DFT results

DFT-LDA run on monoclinic HfO2 (P21/c) alloyed with Si and Ce at 6.25% and 6.25% of the metal sites, respectively, 0 GPa, Hf28Si2Ce2O64 quasirandom supercell, single configuration (remark: not checked against measurements) finished: short lattice constant of the pseudocubic cell = 5.068 angstrom, middle pseudocubic lattice parameter = 5.089 angstrom, maximum pseudocubic lattice parameter = 5.296 angstrom
r²SCAN+rVV10 run on HfO2 with the monoclinic P21/c structure and 6.25% cationic substitution by Ce, lattice-matched to the polar phase's (111) plane under +1% biaxial strain, own minimum-energy orientation, cation disorder from a single Hf30Ce2O64 SQS (remark: not checked against measurements; the monoclinic phase is strongly distorted) finished: short lattice constant of the pseudocubic cell = 5.078 angstrom, middle pseudocubic lattice parameter = 5.196 angstrom, maximum pseudocubic lattice parameter = 5.434 angstrom
DFT (r2SCAN) run on monoclinic Hf0.5Zr0.5O2, space group P21/c, doped with barium (3.12% of cation sites) and containing 1.56% compensating oxygen vacancies, lattice-matched to the polar phase's (001) plane under +1% biaxial strain, own minimum-energy orientation, cation disorder from a single Zr16Hf15BaO63 SQS (remark: not checked against measurements) finished: short lattice constant of the pseudocubic cell = 5.105 angstrom, middle pseudocubic lattice parameter = 5.267 angstrom, maximum pseudocubic lattice parameter = 5.341 angstrom
hybrid DFT (HSE06) run on tetragonal (P42/nmc) Hf0.5Zr0.5O2 with Y on 3.12% of the cation sites, Ga on 3.12% of the cation sites and compensating vacancies on 1.56% of the O sites, stress-free, one quasi-random Hf15Zr15YGaO63 cell (remark: not checked against measurements; the tetragonal cell is distorted, and is tetragonal only on average) finished: short lattice constant of the pseudocubic cell = 5.076 angstrom, middle pseudocubic lattice parameter = 5.087 angstrom, maximum pseudocubic lattice parameter = 5.193 angstrom
r²SCAN+rVV10 run on tetragonal (P42/nmc) HfO2 with uncompensated vacancies on 3.12% of the O sites, stress-free, Hf32O62 cell (remark: not checked against measurements) finished: short lattice constant of the pseudocubic cell = 5.039 angstrom, middle pseudocubic lattice parameter = 5.039 angstrom, maximum pseudocubic lattice parameter = 5.169 angstrom
DFT-LDA run on tetragonal (P42/nmc) HfO2 with Ce on 12.5% of the cation sites, stress-free, one quasi-random Hf28Ce4O64 cell (remark: the tetragonal cell is distorted, and is tetragonal only on average) finished: short lattice constant of the pseudocubic cell = 5.083 angstrom, middle pseudocubic lattice parameter = 5.088 angstrom, maximum pseudocubic lattice parameter = 5.112 angstrom
DFT (PBEsol) run on monoclinic Hf0.5Zr0.5O2, space group P21/c, doped with lutetium (12.5% of cation sites) and containing 3.12% compensating oxygen vacancies, 0 GPa, Hf14Zr14Lu4O62 quasirandom supercell, single configuration (remark: not checked against measurements) finished: short lattice constant of the pseudocubic cell = 5.162 angstrom, middle pseudocubic lattice parameter = 5.193 angstrom, maximum pseudocubic lattice parameter = 5.315 angstrom
DFT-LDA run on Hf0.5Zr0.5O2 with the monoclinic P21/c structure and 6.25% cationic substitution by Ce, lattice-matched to the polar phase's (001) plane under +1% biaxial strain, own minimum-energy orientation, cation disorder from a single Hf15Zr15Ce2O64 SQS (remark: not checked against measurements) finished: short lattice constant of the pseudocubic cell = 5.075 angstrom, middle pseudocubic lattice parameter = 5.202 angstrom, maximum pseudocubic lattice parameter = 5.267 angstrom
DFT-LDA run on tetragonal (P42/nmc) phase of HfO2 doped with Mg on 6.25% of cation sites, with 3.12% of the O sites vacant for charge compensation, lattice-matched to the polar phase's (111) plane under +2% biaxial strain, own minimum-energy orientation, cation disorder from a single Hf30Mg2O62 SQS (remark: not checked against measurements; the tetragonal cell is distorted, and is tetragonal only on average) finished: short lattice constant of the pseudocubic cell = 5.033 angstrom, middle pseudocubic lattice parameter = 5.039 angstrom, maximum pseudocubic lattice parameter = 5.113 angstrom
DFT (PBEsol) run on non-polar orthorhombic (Pbcn) HfO2 with La on 6.25% of the cation sites and compensating vacancies on 1.56% of the O sites, with the dopants filling adjacent cation planes in turn, normal to the polar phase's c axis, supercell of Hf30La2O63, σ_ij = 0 for all components (remark: not checked against measurements) finished: short lattice constant of the pseudocubic cell = 4.965 angstrom, middle pseudocubic lattice parameter = 5.209 angstrom, maximum pseudocubic lattice parameter = 5.667 angstrom
r²SCAN+rVV10 run on polar o-Hf0.5Zr0.5O2 with 3.12% of the cations replaced by Mg and 1.56% of the O sites left vacant as compensation, lattice-matched to the polar phase's (001) plane under 0% biaxial strain, own minimum-energy orientation, cation disorder from a single Zr16Hf15MgO63 SQS (remark: not checked against measurements) finished: short lattice constant of the pseudocubic cell = 5.038 angstrom, middle pseudocubic lattice parameter = 5.075 angstrom, maximum pseudocubic lattice parameter = 5.241 angstrom
DFT-LDA run on monoclinic Hf0.5Zr0.5O2, space group P21/c, doped with beryllium (3.12% of cation sites) and containing 1.56% compensating oxygen vacancies, lattice-matched to the polar phase's (111) plane under -2% biaxial strain, own minimum-energy orientation, cation disorder from a single Zr16Hf15BeO63 SQS (remark: not checked against measurements; the monoclinic phase is strongly distorted) finished: short lattice constant of the pseudocubic cell = 5.017 angstrom, middle pseudocubic lattice parameter = 5.085 angstrom, maximum pseudocubic lattice parameter = 5.256 angstrom
DFT (r2SCAN) run on Sc+Nb co-substituted HfO2 with the tetragonal P42/nmc structure (cation-site fractions: 6.25% Sc, 6.25% Nb), 0 GPa, Hf28Sc2Nb2O64 quasirandom supercell, single configuration (remark: not checked against measurements) finished: short lattice constant of the pseudocubic cell = 5.059 angstrom, middle pseudocubic lattice parameter = 5.065 angstrom, maximum pseudocubic lattice parameter = 5.211 angstrom
DFT (r2SCAN) run on monoclinic Hf0.5Zr0.5O2, space group P21/c, doped with barium (6.25% of cation sites) and containing 3.12% compensating oxygen vacancies, lattice-matched to the polar phase's (001) plane under -2% biaxial strain, own minimum-energy orientation, cation disorder from a single Hf15Zr15Ba2O62 SQS (remark: not checked against measurements) finished: short lattice constant of the pseudocubic cell = 4.950 angstrom, middle pseudocubic lattice parameter = 5.206 angstrom, maximum pseudocubic lattice parameter = 5.393 angstrom
DFT (r2SCAN) run on tetragonal (P42/nmc) ZrO2 with Si on 6.25% of the cation sites and Ce on 6.25% of the cation sites, stress-free, one quasi-random Zr28Si2Ce2O64 cell (remark: not checked against measurements; the tetragonal cell is distorted, and is tetragonal only on average) finished: short lattice constant of the pseudocubic cell = 5.098 angstrom, middle pseudocubic lattice parameter = 5.100 angstrom, maximum pseudocubic lattice parameter = 5.279 angstrom
DFT (r2SCAN) run on monoclinic ZrO2 (P21/c) with La on 6.25% of its metal sites, 1.56% of its O sites vacant as charge compensation and an extra 3.12% vacant without it, 0 GPa, Zr30La2O61 quasirandom supercell, single configuration (remark: not checked against measurements) finished: short lattice constant of the pseudocubic cell = 5.162 angstrom, middle pseudocubic lattice parameter = 5.261 angstrom, maximum pseudocubic lattice parameter = 5.328 angstrom
r²SCAN+rVV10 run on antipolar Pbca-ZrO2 with 12.5% of the host cations replaced by indium and 12.5% by tantalum, 0 GPa, Zr24In4Ta4O64 quasirandom supercell, single configuration (remark: not checked against measurements) finished: short lattice constant of the pseudocubic cell = 5.017 angstrom, middle pseudocubic lattice parameter = 5.075 angstrom, maximum pseudocubic lattice parameter = 5.242 angstrom
DFT (r2SCAN) run on polar o-Hf0.5Zr0.5O2 with 6.25% of the cations replaced by Sc and 1.56% of the O sites left vacant as compensation, lattice-matched to the polar phase's (001) plane under +1% biaxial strain, own minimum-energy orientation, cation disorder from a single Hf15Zr15Sc2O63 SQS (remark: not checked against measurements) finished: short lattice constant of the pseudocubic cell = 5.029 angstrom, middle pseudocubic lattice parameter = 5.101 angstrom, maximum pseudocubic lattice parameter = 5.309 angstrom
DFT (PBEsol) run on monoclinic Hf0.5Zr0.5O2 of space group P21/c doped with La (6.25% of cation sites) and Y (6.25% of cation sites), compensated by vacancies on 3.12% of O sites, 0 GPa, Hf14Zr14La2Y2O62 quasirandom supercell, single configuration (remark: not checked against measurements) finished: short lattice constant of the pseudocubic cell = 5.157 angstrom, middle pseudocubic lattice parameter = 5.230 angstrom, maximum pseudocubic lattice parameter = 5.310 angstrom
DFT-LDA run on tetragonal (P42/nmc) phase of Hf0.5Zr0.5O2 doped with La on 6.25% of cation sites, with 1.56% of the O sites vacant for charge compensation, lattice-matched to the polar phase's (001) plane under -2% biaxial strain, own minimum-energy orientation, cation disorder from a single Hf15Zr15La2O63 SQS (remark: not checked against measurements) finished: short lattice constant of the pseudocubic cell = 4.922 angstrom, middle pseudocubic lattice parameter = 5.101 angstrom, maximum pseudocubic lattice parameter = 5.121 angstrom
DFT (PBEsol) run on Hf0.5Zr0.5O2 with the monoclinic P21/c structure and 6.25% cationic substitution by Si, lattice-matched to the polar phase's (001) plane under +3% biaxial strain, own minimum-energy orientation, cation disorder from a single Hf15Zr15Si2O64 SQS (remark: not checked against measurements) finished: short lattice constant of the pseudocubic cell = 5.095 angstrom, middle pseudocubic lattice parameter = 5.168 angstrom, maximum pseudocubic lattice parameter = 5.441 angstrom
DFT-LDA run on titanium-doped HfO2, antipolar orthorhombic phase (Pbca), dopant concentration 6.25% of cation sites, lattice-matched to the polar phase's (001) plane under -1% biaxial strain, own minimum-energy orientation, cation disorder from a single Hf30Ti2O64 SQS (remark: not checked against measurements) finished: short lattice constant of the pseudocubic cell = 4.908 angstrom, middle pseudocubic lattice parameter = 5.009 angstrom, maximum pseudocubic lattice parameter = 5.118 angstrom
r²SCAN+rVV10 run on monoclinic HfO2, space group P21/c, doped with calcium (3.12% of cation sites) and containing 1.56% compensating oxygen vacancies, lattice-matched to the polar phase's (001) plane under +1% biaxial strain, own minimum-energy orientation, cation disorder from a single Hf31CaO63 SQS (remark: not checked against measurements) finished: short lattice constant of the pseudocubic cell = 5.071 angstrom, middle pseudocubic lattice parameter = 5.222 angstrom, maximum pseudocubic lattice parameter = 5.288 angstrom
DFT-LDA run on monoclinic (P21/c) ZrO2 with Al on 9.38% of the cation sites and V on 9.38% of the cation sites, stress-free, one quasi-random Zr26Al3V3O64 cell (remark: not checked against measurements) finished: short lattice constant of the pseudocubic cell = 5.041 angstrom, middle pseudocubic lattice parameter = 5.052 angstrom, maximum pseudocubic lattice parameter = 5.280 angstrom
DFT (PBEsol) run on non-polar orthorhombic (Pbcn) HfO2 with Sn on 6.25% of the cation sites and uncompensated vacancies on 1.56% of the O sites, stress-free, one quasi-random Hf30Sn2O63 cell (remark: not checked against measurements) finished: short lattice constant of the pseudocubic cell = 4.905 angstrom, middle pseudocubic lattice parameter = 5.199 angstrom, maximum pseudocubic lattice parameter = 5.707 angstrom
DFT-LDA run on monoclinic HfO2, space group P21/c, doped with thulium (12.5% of cation sites) and containing 3.12% compensating oxygen vacancies, 0 GPa, Hf28Tm4O62 quasirandom supercell, single configuration (remark: not checked against measurements) finished: short lattice constant of the pseudocubic cell = 5.095 angstrom, middle pseudocubic lattice parameter = 5.148 angstrom, maximum pseudocubic lattice parameter = 5.246 angstrom
DFT (PBEsol) run on antipolar orthorhombic (Pbca) HfO2 with Y on 6.25% of the cation sites and compensating vacancies on 1.56% of the O sites, with the dopants filling adjacent cation planes in turn, normal to the polar phase's b axis, supercell of Hf30Y2O63, σ_ij = 0 for all components finished: short lattice constant of the pseudocubic cell = 5.008 angstrom, middle pseudocubic lattice parameter = 5.072 angstrom, maximum pseudocubic lattice parameter = 5.232 angstrom
r²SCAN+rVV10 run on tetragonal P42/nmc HfO2 co-doped with Al on 12.5% of cation sites and F on 6.25% of anion sites, 0 GPa, Hf28Al4O60F4 quasirandom supercell, single configuration (remark: not checked against measurements; the tetragonal cell is distorted, and is tetragonal only on average) finished: short lattice constant of the pseudocubic cell = 5.002 angstrom, middle pseudocubic lattice parameter = 5.037 angstrom, maximum pseudocubic lattice parameter = 5.191 angstrom
DFT-LDA run on antipolar orthorhombic (Pbca) ZrO2 doped with 6.25 cat.% Nd, charge-compensated by oxygen vacancies on 1.56% of the O sites, 0 GPa, Zr30Nd2O63 quasirandom supercell, single configuration (remark: not checked against measurements) finished: short lattice constant of the pseudocubic cell = 5.012 angstrom, middle pseudocubic lattice parameter = 5.068 angstrom, maximum pseudocubic lattice parameter = 5.231 angstrom
DFT (PBEsol) run on monoclinic HfO2, space group P21/c, doped with indium (18.8% of cation sites) and containing 4.69% compensating oxygen vacancies, 0 GPa, Hf26In6O61 quasirandom supercell, single configuration (remark: not checked against measurements) finished: short lattice constant of the pseudocubic cell = 5.148 angstrom, middle pseudocubic lattice parameter = 5.165 angstrom, maximum pseudocubic lattice parameter = 5.299 angstrom
DFT (PBEsol) run on tetragonal (P42/nmc) ZrO2 with Si on 6.25% of the cation sites, clamped to the polar phase's (111) plane at -2% biaxial strain, in its own lowest orientation, one quasi-random Zr30Si2O64 cell (remark: not checked against measurements) finished: short lattice constant of the pseudocubic cell = 5.042 angstrom, middle pseudocubic lattice parameter = 5.042 angstrom, maximum pseudocubic lattice parameter = 5.224 angstrom
DFT (PBEsol) run on monoclinic (P21/c) HfO2 with Y on 12.5% of the cation sites, Ce on 6.25% of the cation sites and compensating vacancies on 3.12% of the O sites, stress-free, one quasi-random Hf26Y4Ce2O62 cell finished: short lattice constant of the pseudocubic cell = 5.186 angstrom, middle pseudocubic lattice parameter = 5.199 angstrom, maximum pseudocubic lattice parameter = 5.343 angstrom